Formula, Symmetry, Case, Functional, Remark, HSE06 electron affinity of the most stable surface [eV]
AgCuCdSiTe4, I-4, (102) surface, "HSE06, as a correction to r²SCAN+rVV10", a learned potential puts a cut that couldn't be used 0.06 J/m² lower, 3.92